First-principles data

| Compound | Method | Re ε_r at 633 nm wavelength | ε″(633 nm) |
|---|---|---|---|
| alpha-strontium disilicide | r2SCAN | 18 | 23 |